formula, method, remark, distance to the nearest W atom (at the step's foot) [Å], magnitude of its Hirshfeld spin moment (at the step's foot) [μB]
isolated Al adatom at an W-alloyed B-type step edge on Al(111) (W in alternate edge sites), r2SCAN+rVV10, the added element's arrangement is assumed, 2.58, 0.00